Computed values

Compound & Case & Theory & Remark & Adsorption energy (negative if bound) [eV] \\
\hline
adsorption system of SiBr$_{4}$ on hydroxylated Al$_{2}$O$_{3}$(0001) (α phase), 15.3 bridging OH nm^-2 & 0.73 intact molecules per nm² & r2SCAN+rVV10 & not checked against measurements & -0.51 \\